Relaxed structures from a DFT study of these cases:
- an O vacancy with added N near the interface of amorphous Al2O3 on amorphous InGaZnO4
- an O vacancy near the interface of amorphous Al2O3 on amorphous InGaZnO4

They can include metastable forms and reference structures, such as a clean host or a free molecule. Learned potentials proposed many of the starting structures, and made any amorphous part.

A periodic cell (Al52Ga20In20NO157Zn20, charge +5), relaxed in r2SCAN:
270
Lattice="11 0 0 0 11 0 0 0 25.6374" pbc="T T T"
O 7.549 9.496 0.206
O 0.276 9.925 0.21
Ga 8.285 3.7 0.299
In 2.567 3.945 0.493
Zn 6.92 0.28 0.604
O 5.641 7.193 0.59
Zn 3.563 0.53 0.651
Ga 5.695 5.311 1.023
O 8.972 5.295 0.993
In 9.399 9.086 0.979
In 10.933 6.141 1.101
In 3.555 7.489 1.085
O 1.389 7.717 1.134
O 5.894 3.232 1.161
O 3.849 5.349 1.394
Zn 10.947 2.94 1.643
O 0.415 1.004 1.724
O 3.163 2.185 1.671
O 9.047 2.646 1.662
O 3.257 9.89 1.671
Zn 1.392 9.623 1.835
O 0.912 4.529 2.15
O 5.77 0.28 2.289
O 8.77 10.565 2.439
Ga 5.635 2.111 2.527
O 9.571 7.533 2.465
O 6.372 5.653 2.799
Zn 8.384 5.794 2.796
Ga 10.32 0.362 3.013
O 4.222 7.742 3.115
Ga 2.79 2.078 3.446
Zn 8.716 2.878 3.544
O 0.296 9.752 3.469
In 4.101 9.934 3.552
Zn 4.855 4.794 3.792
O 0.938 6.751 3.788
O 7.001 2.014 3.857
O 4.537 2.768 3.892
Ga 10.591 7.996 3.932
In 7.291 10.855 3.912
Ga 1.255 4.909 3.969
O 1.483 3.034 4.235
O 9.233 4.602 4.187
Zn 2.767 7.163 4.256
In 5.951 7.396 4.288
O 2.826 0.512 4.455
O 9.968 1.441 4.459
O 3.122 5.231 4.575
O 5.843 9.526 4.564
O 7.841 7.097 5.013
O 2.786 8.922 5.092
Zn 1.341 10.195 5.079
Ga 5.859 2.669 5.424
O 6.129 4.496 5.38
Zn 0.154 2.896 5.61
O 10.47 8.244 5.733
O 8.204 10.205 5.739
O 0.807 4.925 5.943
In 8.191 5.18 5.857
O 4.972 6.965 6.144
In 9.537 0.602 6.424
O 7.064 1.626 6.37
In 2.779 4.177 6.439
Zn 2.975 1.054 6.465
O 4.305 2.506 6.559
Zn 0.213 6.617 6.658
In 8.542 8.285 6.655
O 0.477 10.758 6.708
In 3.736 8.418 6.861
O 1.607 2.449 7.048
O 9.811 2.642 7.007
O 4.262 10.589 7.16
Zn 5.575 5.536 7.341
O 9.343 6.375 7.374
In 6.486 10.921 7.451
O 1.605 7.795 7.584
O 7.333 4.591 7.702
Ga 0.633 9.364 7.899
O 7.012 8.951 7.957
O 3.996 4.581 8.114
In 7.925 2.648 8.151
O 8.447 0.53 8.357
Ga 4.406 2.742 8.518
In 0.195 2.886 8.635
O 6.055 1.887 8.783
O 10.021 9.09 8.815
O 4.021 8.493 8.926
Zn 8.491 5.529 8.982
Ga 3.77 10.476 8.993
O 3.28 1.341 9.223
O 1.873 9.973 9.21
O 5.911 6.237 9.316
O 9.279 3.668 9.543
Zn 2.241 7.807 9.575
In 6.046 8.282 9.643
O 1.597 3.74 9.903
O 5.402 10.427 9.97
Zn 1.518 0.591 10.133
O 10.74 1.327 10.052
In 9.27 10.831 10.122
Ga 4.714 5.269 10.299
Ga 9.95 7.865 10.269
O 4.568 3.422 10.412
O 8.423 6.844 10.396
O 0.572 7.063 10.407
Zn 5.985 1.352 10.577
O 3.213 6.399 10.663
Ga 2.889 2.906 11.05
In 1.274 5.33 11.268
O 7.92 1.047 11.36
In 9.408 2.795 11.485
O 9.717 9.291 11.504
O 2.256 1.324 11.756
O 3.082 9.144 11.77
O 5.703 8.516 11.949
Zn 4.552 10.357 11.866
Zn 7.58 5.958 11.97
Ga 4.118 7.447 11.96
O 5.372 5.834 12.107
O 10.776 4.228 12.245
O 5.332 0.994 12.381
O 7.956 4.114 12.424
O 2.662 4.169 12.394
O 10.218 1.322 12.933
Ga 7.019 0.809 13.035
Ga 1.076 1.241 13.137
O 8.265 7.519 13.31
Ga 9.733 8.755 13.274
Ga 2.141 8.985 13.348
Zn 3.925 5.128 13.359
O 3.197 7.189 13.527
O 0.481 8.052 13.595
Ga 6.627 8.308 13.554
Al 0.168 4.01 13.924
O 6.859 10.149 14.029
O 1.468 10.662 13.953
Al 8.042 3.789 14.129
O 7.68 2.013 14.258
O 1.076 2.583 14.381
O 1.099 5.409 14.402
O 9.528 9.861 14.734
In 9.583 1.042 14.943
O 9.654 3.772 14.872
O 7.393 5.247 14.983
Al 0.653 6.996 15.016
O 3.19 9.193 15.002
O 5.722 7.524 15.08
O 4.119 5.621 15.265
Al 3.733 7.502 15.289
O 4.853 1.294 15.507
Al 5.825 5.659 15.735
Al 7.244 10.02 15.749
Al 2.061 10.391 15.661
O 10.112 7.239 15.849
O 3.012 3.456 15.87
Al 2.215 5.073 15.882
Al 8.501 6.452 16.104
O 2.093 6.915 16.099
Al 1.448 2.497 16.167
O 2.323 0.977 16.305
N 5.483 1.632 16.339
O 7.991 8.417 16.254
Al 9.883 9.017 16.357
O 0.608 9.588 16.361
O 8.267 0.178 16.471
O 10.656 1.866 16.561
O 0.705 4.232 16.604
O 5.723 9.727 16.674
Al 9.919 3.575 16.754
O 5.657 4.233 16.906
Al 6.314 8.043 17.012
O 8.064 2.771 17.218
O 8.959 5.081 17.163
O 6.856 6.353 17.181
Al 3.999 3.737 17.276
O 4.275 7.68 17.265
Al 7.317 4.298 17.625
O 2.85 10.121 17.615
O 2.861 5.08 17.805
Al 4.373 9.396 17.819
Al 7.95 1.163 17.894
O 4.324 2.144 17.978
O 1.644 2.517 18.137
Al 1.112 9.558 18.074
Al 2.629 0.981 18.175
Al 2.844 6.875 18.188
O 10.177 9.09 18.367
Al 1.151 4.269 18.521
O 6.447 0.515 18.591
O 10.31 3.454 18.59
O 1.464 7.933 18.558
Al 10.928 1.766 18.742
O 6.736 8.398 18.721
O 0.943 0.164 18.814
O 0.195 5.737 18.793
O 9.366 0.832 18.878
Al 9.523 5.032 19.219
Al 10.785 7.399 19.227
O 7.51 4.786 19.31
Al 7.3 6.753 19.252
O 9.031 6.838 19.26
Al 5.18 1.501 19.521
O 4.602 9.347 19.604
Al 9.514 10.248 19.638
O 3.459 0.828 19.802
O 3.517 6.724 19.845
Al 6.4 9.901 19.843
O 1.9 4.24 20.252
O 6.057 2.802 20.428
O 5.981 6.361 20.358
O 0.517 1.867 20.477
O 8.029 10.101 20.477
Al 4.865 7.729 20.733
Al 0.989 0.154 20.759
Al 6.161 4.607 20.828
O 2.104 9.75 20.797
O 5.647 0.344 20.88
O 9.809 4.741 20.937
Al 2.968 5.475 20.978
O 0.136 7.476 20.951
Al 3.793 10.423 20.954
O 10.487 10.28 21.053
Al 1.339 3.033 21.444
O 6.228 8.764 21.433
O 4.381 4.548 21.576
Al 1.686 8.169 21.747
Al 6.648 1.665 21.842
Al 0.092 5.795 21.821
O 3.639 8.267 21.966
O 1.871 6.29 22.093
Al 7.613 9.61 22.148
O 8.306 2.345 22.229
O 7.222 4.858 22.292
Al 8.908 4.208 22.392
O 1.019 0.407 22.545
O 2.71 2.444 22.457
O 0.487 4.004 22.613
O 3.886 10.945 22.726
Al 4.138 3.384 22.906
Al 10.623 10.208 22.882
O 7.012 0.103 23.001
O 9.079 9.071 22.992
O 5.623 2.429 23.101
O 9.81 5.94 23.084
O 0.787 8.82 23.25
Al 2.485 0.856 23.296
O 5.033 6.437 23.507
Al 4.152 7.905 23.613
Al 6.586 5.765 23.689
Al 5.362 10.838 23.722
Al 9.281 7.449 23.76
Al 8.753 1.74 23.853
O 10.025 0.536 24.175
O 9.35 3.539 24.183
O 7.581 7.169 24.191
O 5.367 9.13 24.204
Al 0.132 3.957 24.313
O 4.053 3.491 24.674
O 2.851 8.053 24.768
O 2.164 0.558 24.958
Al 5.724 2.684 24.991
Al 1.066 8.392 24.995
O 7.525 1.97 25.148
O 6.669 4.598 25.059
O 5.202 0.835 25.197
O 1.036 5.181 25.175
O 10.283 7.666 25.209
Al 6.545 8.235 25.179
O 0.609 2.612 25.357
Al 0.459 0.768 25.488

A periodic cell (Al52Ga20In20NO157Zn20, charge +4, net moment 1 μB), relaxed in r2SCAN:
270
Lattice="11 0 0 0 11 0 0 0 25.6374" pbc="T T T"
O 7.554 9.483 0.219
O 0.281 9.918 0.217
Ga 8.294 3.688 0.29
In 2.573 3.939 0.486
Zn 6.918 0.264 0.602
O 5.661 7.193 0.618
Zn 3.561 0.525 0.652
Ga 5.701 5.306 1.023
O 8.986 5.278 0.999
In 9.406 9.077 0.983
In 10.942 6.134 1.107
In 3.569 7.487 1.088
O 1.397 7.709 1.141
O 5.889 3.223 1.163
O 3.854 5.348 1.387
Zn 10.945 2.931 1.632
O 0.419 0.998 1.726
O 3.153 2.181 1.667
O 9.046 2.635 1.663
O 3.266 9.886 1.678
Zn 1.402 9.617 1.834
O 0.91 4.511 2.161
O 5.782 0.265 2.303
Ga 5.662 2.099 2.527
O 9.577 7.523 2.474
O 8.785 10.554 2.45
O 6.385 5.642 2.804
Zn 8.394 5.781 2.797
Ga 10.333 0.354 3.018
O 4.246 7.743 3.118
Ga 2.808 2.069 3.444
Zn 8.733 2.876 3.545
O 0.307 9.742 3.472
In 4.125 9.93 3.554
Zn 4.879 4.781 3.8
O 0.958 6.75 3.777
O 7.024 2.004 3.853
O 4.557 2.754 3.884
Ga 10.604 7.985 3.936
In 7.312 10.848 3.928
Ga 1.268 4.908 3.966
O 9.242 4.597 4.196
O 1.536 3.038 4.272
Zn 2.785 7.162 4.253
In 5.97 7.392 4.297
O 2.839 0.5 4.449
O 9.996 1.443 4.463
O 3.14 5.233 4.557
O 5.861 9.524 4.582
O 7.858 7.095 5.027
O 2.812 8.912 5.098
Zn 1.362 10.177 5.073
Ga 5.872 2.646 5.424
O 6.149 4.471 5.38
Zn 0.164 2.893 5.612
O 10.501 8.225 5.738
O 8.258 10.185 5.728
O 0.813 4.919 5.93
In 8.197 5.178 5.865
O 4.992 6.95 6.148
In 9.565 0.593 6.431
O 7.083 1.592 6.353
In 2.786 4.147 6.396
Zn 2.971 1.03 6.47
O 4.31 2.472 6.539
Zn 0.236 6.604 6.673
In 8.578 8.28 6.675
O 0.513 10.751 6.705
In 3.757 8.4 6.872
O 9.827 2.635 7.016
O 1.615 2.438 7.058
O 4.265 10.574 7.167
Zn 5.571 5.528 7.368
O 9.363 6.358 7.385
In 6.489 10.908 7.465
O 1.639 7.782 7.587
O 7.338 4.588 7.71
O 7.021 8.933 7.949
Ga 0.668 9.352 7.893
In 7.941 2.643 8.141
O 3.978 4.568 8.061
O 8.455 0.523 8.351
Ga 4.397 2.753 8.498
In 0.218 2.896 8.65
O 6.055 1.895 8.732
O 10.033 9.075 8.762
O 4.054 8.483 8.937
Zn 8.492 5.525 9
Ga 3.794 10.456 9.006
O 3.313 1.327 9.242
O 1.893 9.958 9.218
O 5.904 6.219 9.333
O 9.284 3.669 9.545
Zn 2.275 7.793 9.595
In 6.09 8.263 9.663
O 1.618 3.746 9.92
O 5.456 10.414 9.946
O 10.77 1.321 10.029
Zn 1.542 0.578 10.145
In 9.296 10.848 10.11
Ga 9.969 7.861 10.229
O 4.583 3.428 10.384
Ga 4.747 5.275 10.389
O 8.411 6.882 10.377
O 0.58 7.032 10.37
Zn 5.967 1.375 10.517
O 3.246 6.423 10.71
Ga 2.911 2.898 11.059
O 7.93 1.094 11.306
In 1.316 5.338 11.305
O 9.773 9.304 11.448
In 9.404 2.842 11.505
O 2.235 1.336 11.768
O 3.133 9.158 11.782
Zn 4.63 10.34 11.869
Zn 7.574 6.047 12.026
Ga 4.178 7.466 12.019
O 5.755 8.55 12.032
O 5.405 5.851 12.14
O 5.331 1.043 12.301
O 10.8 4.235 12.252
O 2.745 4.182 12.379
O 7.966 4.182 12.445
O 10.182 1.34 12.929
Ga 7.026 0.889 12.954
Ga 1.045 1.23 13.147
Ga 9.785 8.768 13.222
O 8.265 7.609 13.266
Zn 3.927 5.144 13.441
Ga 2.182 9.006 13.359
O 0.527 8.032 13.51
O 3.232 7.206 13.564
Ga 6.683 8.434 13.699
Al 0.151 4 13.945
O 1.466 10.659 13.959
O 6.744 10.311 14.066
O 7.629 2.059 14.235
Al 8.012 3.853 14.157
O 1.063 2.574 14.376
O 1.154 5.364 14.359
O 9.603 9.879 14.652
O 4.415 1.412 14.802
In 9.523 0.995 14.946
O 9.628 3.8 14.876
Al 0.699 6.96 14.921
O 7.383 5.304 15.036
O 3.177 9.204 15.027
O 5.761 7.614 15.163
O 4.162 5.652 15.303
Al 3.725 7.513 15.365
N 5.322 1.432 15.499
Al 2.029 10.382 15.698
O 10.184 7.169 15.75
Al 6.559 10.809 15.759
O 2.988 3.463 15.868
Al 2.196 5.065 15.922
Al 5.838 5.738 15.86
Al 8.557 6.462 16.141
O 2.065 6.897 16.064
Al 1.421 2.488 16.169
Al 9.855 8.963 16.224
O 2.295 0.975 16.31
O 8.165 8.289 16.276
O 8.093 0.207 16.412
O 0.56 9.588 16.376
O 10.611 1.853 16.524
O 0.669 4.221 16.594
O 5.589 9.755 16.72
Al 9.89 3.558 16.764
Al 6.541 8.221 16.946
O 5.658 4.28 16.973
O 8.058 2.757 17.217
O 8.935 5.072 17.197
Al 4.029 3.666 17.253
O 6.832 6.439 17.273
O 4.159 7.645 17.282
O 2.808 10.114 17.635
Al 7.303 4.263 17.661
O 2.826 5.048 17.806
Al 7.947 1.154 17.907
Al 4.29 9.306 17.87
O 4.26 2.134 18.038
O 1.585 2.495 18.137
Al 1.061 9.539 18.095
Al 2.658 1.004 18.183
Al 2.809 6.832 18.222
O 10.199 9.061 18.449
Al 1.137 4.253 18.525
O 6.45 0.519 18.607
O 10.283 3.433 18.6
O 1.449 7.91 18.57
O 6.776 8.498 18.703
O 0.926 0.151 18.843
Al 10.925 1.75 18.767
O 0.176 5.718 18.817
O 9.369 0.796 18.852
Al 9.498 5.021 19.235
Al 7.269 6.789 19.168
Al 10.762 7.392 19.243
O 7.505 4.751 19.336
O 9.005 6.821 19.279
Al 5.137 1.508 19.508
O 4.594 9.321 19.635
Al 9.514 10.228 19.657
Al 6.402 9.945 19.837
O 3.413 0.796 19.857
O 3.502 6.709 19.872
O 1.896 4.225 20.265
O 5.985 6.38 20.321
O 6.034 2.801 20.439
O 0.497 1.856 20.505
O 8.026 10.139 20.507
Al 4.867 7.728 20.737
Al 1 0.139 20.757
Al 6.176 4.619 20.798
O 2.092 9.713 20.826
O 5.627 0.347 20.891
O 9.804 4.722 20.953
Al 2.964 5.459 20.994
O 0.125 7.449 20.974
Al 3.78 10.402 20.971
O 10.484 10.284 21.077
O 6.229 8.765 21.449
Al 1.341 3.016 21.451
O 4.393 4.561 21.594
Al 6.631 1.664 21.824
Al 0.09 5.772 21.827
Al 1.68 8.142 21.754
O 3.643 8.243 21.984
O 1.868 6.269 22.115
O 8.292 2.339 22.227
Al 7.615 9.606 22.152
O 7.216 4.859 22.291
Al 8.893 4.187 22.391
O 2.719 2.437 22.468
O 1.029 0.394 22.556
O 0.494 3.987 22.623
O 3.886 10.922 22.748
Al 4.149 3.38 22.903
Al 10.629 10.197 22.884
O 7.024 0.104 23.018
O 9.078 9.06 23.006
O 5.624 2.413 23.112
O 9.822 5.917 23.11
Al 2.491 0.849 23.3
O 0.784 8.803 23.263
O 5.04 6.434 23.564
Al 4.159 7.904 23.625
Al 6.593 5.757 23.693
Al 5.37 10.832 23.723
Al 8.729 1.707 23.843
Al 9.292 7.438 23.762
O 10.02 0.525 24.181
O 9.341 3.518 24.184
O 7.593 7.154 24.204
O 5.375 9.127 24.222
Al 0.12 3.954 24.313
O 4.06 3.486 24.677
O 2.858 8.057 24.782
O 2.163 0.559 24.965
Al 5.724 2.671 24.994
Al 1.07 8.384 25
O 6.681 4.59 25.068
O 5.202 0.824 25.207
O 7.522 1.956 25.157
O 1.036 5.168 25.185
O 10.287 7.656 25.222
Al 6.554 8.221 25.182
O 0.6 2.607 25.358
Al 0.455 0.763 25.483

A periodic cell (Al52Ga20In20NO157Zn20, charge +4, net moment 1 μB), relaxed in r2SCAN:
270
Lattice="11 0 0 0 11 0 0 0 25.6374" pbc="T T T"
O 7.598 9.497 0.251
O 0.318 9.919 0.255
Ga 8.317 3.812 0.385
In 2.603 3.971 0.542
O 5.676 7.16 0.605
Zn 7.095 0.301 0.83
Zn 3.588 0.56 0.757
Ga 5.71 5.312 1.112
O 8.961 5.392 1.127
In 3.593 7.518 1.132
In 9.443 9.113 1.061
O 5.881 3.284 1.213
In 10.959 6.17 1.213
O 1.429 7.733 1.169
O 3.861 5.389 1.406
O 9.127 2.704 1.648
O 3.13 2.217 1.705
Zn 0.024 2.923 1.685
O 3.315 9.885 1.726
O 0.434 0.993 1.783
Zn 1.447 9.638 1.883
O 0.944 4.515 2.193
O 5.817 0.315 2.434
O 8.722 10.697 2.4
Ga 5.741 2.153 2.586
O 9.606 7.592 2.556
O 6.401 5.63 2.887
Zn 8.431 5.872 2.975
Ga 10.303 0.361 3.066
O 4.31 7.743 3.123
Ga 2.839 2.068 3.485
Zn 8.83 2.947 3.528
O 0.298 9.756 3.477
In 4.228 9.925 3.604
O 0.985 6.754 3.735
O 7.124 2.186 3.829
O 4.578 2.761 3.914
Zn 4.943 4.778 3.937
Ga 1.272 4.918 3.994
Ga 10.654 8.008 4.021
In 7.339 10.957 4.138
Zn 2.831 7.151 4.224
O 1.585 3.05 4.331
O 9.388 4.614 4.258
In 6.044 7.385 4.333
O 2.891 0.483 4.442
O 10.039 1.492 4.484
O 3.161 5.235 4.574
O 5.972 9.449 4.585
O 7.939 6.959 5.044
Zn 1.449 10.157 5.012
O 2.866 8.868 5.104
Ga 5.825 2.529 5.439
O 6.19 4.352 5.507
O 8.714 10.053 5.469
Zn 0.108 2.923 5.607
O 10.659 8.167 5.829
O 6.649 0.981 5.938
O 0.812 4.906 5.937
In 8.322 5.041 5.967
O 5.01 6.879 6.123
In 2.765 4.095 6.348
In 9.705 0.553 6.471
Zn 2.849 0.965 6.534
O 4.218 2.457 6.538
In 8.66 8.271 6.659
O 0.689 10.742 6.676
Zn 0.278 6.537 6.773
In 3.752 8.293 6.908
O 9.732 2.657 7.007
O 1.57 2.465 7.065
O 4.113 10.502 7.184
Zn 5.698 5.435 7.256
O 9.394 6.322 7.408
O 1.705 7.663 7.646
In 6.35 10.84 7.601
O 7.422 4.45 7.789
O 7.007 8.855 7.845
Ga 0.702 9.254 7.786
O 3.971 4.572 8.04
O 8.407 0.419 8.155
Ga 4.437 2.673 8.433
In 8.092 2.572 8.478
O 6.091 1.859 8.55
In 0.259 3.038 8.638
O 10.066 8.973 8.642
Zn 8.515 5.545 9.02
O 4.093 8.401 8.979
Ga 3.75 10.352 9.013
O 5.876 6.147 9.222
O 1.887 9.855 9.165
O 3.334 1.321 9.267
O 10.835 1.178 9.463
O 9.481 3.848 9.59
In 6.166 8.158 9.605
Zn 2.215 7.79 9.72
Ga 4.415 5.242 9.804
O 5.513 10.467 9.797
Zn 1.485 0.516 9.99
O 1.663 3.729 10
In 9.297 10.97 10.025
Ga 10.006 7.85 10.184
O 4.662 3.438 10.271
O 8.343 6.977 10.332
Zn 6.091 1.4 10.475
O 0.568 6.961 10.54
O 8.023 1.596 10.593
O 3.201 6.298 10.748
Ga 2.998 2.691 10.922
O 9.747 9.396 11.29
O 3.064 9.134 11.536
O 2.188 1.166 11.643
In 9.256 3.034 11.571
In 1.382 5.145 11.606
Zn 4.589 10.322 11.673
O 5.642 8.57 11.773
Zn 7.552 6.101 12.004
Ga 4.163 7.303 12.049
O 5.058 1.139 12.094
O 5.523 6.025 12.255
O 2.975 3.86 12.353
O 7.729 4.231 12.446
O 10.634 4.306 12.413
O 10.19 1.23 12.466
Zn 4.722 4.387 12.754
Ga 1.001 1.235 12.985
Ga 2.002 9.043 13.007
O 8.2 7.83 13.137
Ga 9.666 8.981 13.082
O 0.351 8.174 13.354
Ga 6.575 8.526 13.38
O 3.04 7.507 13.519
Ga 5.972 1.29 13.622
O 1.527 10.616 13.887
O 7.58 1.909 14.026
O 1.365 5.265 14.005
O 6.025 10.323 13.985
Al 7.489 3.829 14.155
Al 10.826 4.261 14.209
O 0.698 2.47 14.287
O 5.554 3.366 14.256
Al 0.617 6.809 14.428
In 9.539 1.318 14.52
O 9.505 10.173 14.464
O 10.085 6.063 14.749
O 9.22 3.543 14.838
O 7.267 5.552 14.945
O 5.612 7.898 14.895
O 3.374 9.329 15.237
O 4.234 5.751 15.303
Al 3.427 7.423 15.325
Al 5.102 9.61 15.299
N 4.81 0.909 15.647
Al 4.525 3.985 15.627
O 2.872 3.5 15.714
Al 1.946 10.35 15.65
Al 8.714 6.263 15.8
O 1.748 6.936 15.778
Al 1.977 5.077 15.883
Al 5.894 6.21 15.943
Al 1.289 2.47 16.028
O 0.391 4.138 16.13
Al 9.681 9.57 16.133
O 2.26 0.97 16.198
O 8.761 8.032 16.23
O 0.449 9.679 16.419
O 5.131 1.598 16.507
O 10.45 1.709 16.453
Al 9.696 3.393 16.703
O 5.74 4.455 16.842
O 5.651 9.587 16.942
O 8.274 10.403 16.876
O 8.758 4.97 17.079
O 7.926 2.508 17.165
O 3.866 7.556 17.208
Al 7.32 8.803 17.192
O 6.752 6.961 17.312
Al 7.255 4.076 17.625
O 2.375 5.175 17.677
O 2.76 10.083 17.69
Al 8.001 0.88 17.857
Al 4.216 9.134 17.914
Al 2.465 0.952 18.027
O 1.427 2.52 17.979
Al 0.974 9.505 18.166
Al 2.72 6.759 18.318
O 10.181 3.393 18.525
Al 1.146 4.246 18.611
O 1.398 7.869 18.618
O 6.537 0.475 18.746
O 3.848 1.553 18.822
Al 10.869 1.744 18.784
O 10.251 9.077 18.768
O 0.973 0.182 18.887
O 0.082 5.643 18.873
O 9.376 0.76 18.951
O 7.285 8.734 18.959
Al 7.288 6.902 19.082
O 7.477 4.563 19.299
Al 9.43 4.93 19.285
O 8.977 6.703 19.346
Al 10.701 7.351 19.3
Al 5.33 1.436 19.627
O 4.672 9.071 19.621
Al 9.389 10.217 19.84
O 3.535 6.616 19.909
Al 6.391 9.953 19.961
O 1.9 4.195 20.312
O 6.084 6.354 20.269
O 0.532 1.874 20.511
O 6.183 2.658 20.613
Al 0.949 0.147 20.831
Al 6.266 4.569 20.781
Al 4.931 7.602 20.761
O 7.93 10.443 20.791
O 5.219 0.168 20.857
O 2.158 9.81 20.878
O 9.834 4.634 21.002
Al 3.003 5.391 21.036
O 0.119 7.412 21.03
O 10.461 10.296 21.199
Al 3.886 10.023 21.319
Al 1.362 2.993 21.519
O 6.226 8.753 21.524
O 4.455 4.49 21.572
Al 0.116 5.737 21.85
Al 1.627 8.128 21.801
O 3.688 8.288 22
Al 6.787 1.708 22.059
O 1.915 6.272 22.129
O 7.251 4.849 22.31
Al 7.56 9.633 22.311
O 8.412 2.358 22.42
O 2.786 2.388 22.462
Al 8.938 4.228 22.484
O 1.021 0.442 22.623
O 0.561 3.997 22.696
Al 4.199 3.363 22.941
Al 10.617 10.234 22.996
O 3.871 10.836 22.965
O 6.883 0.126 23.069
O 9.832 5.932 23.114
O 9.062 9.095 23.109
O 5.683 2.452 23.224
O 0.793 8.822 23.302
Al 2.499 0.848 23.382
O 5.06 6.429 23.416
Al 6.602 5.754 23.707
Al 4.201 7.888 23.674
Al 9.309 7.443 23.817
Al 5.35 10.831 23.937
Al 8.871 1.833 24.056
O 7.602 7.149 24.222
O 10.062 0.554 24.303
O 9.408 3.618 24.313
O 5.418 9.092 24.291
Al 0.193 3.993 24.395
O 4.064 3.501 24.706
O 2.879 8.036 24.789
O 2.196 0.564 25.046
Al 5.756 2.694 25.084
O 6.703 4.615 25.101
Al 1.089 8.377 25.052
O 7.566 1.988 25.26
O 1.059 5.227 25.255
O 10.306 7.662 25.268
Al 6.616 8.217 25.258
O 5.249 0.86 25.362
O 0.666 2.62 25.395
Al 0.505 0.771 25.576
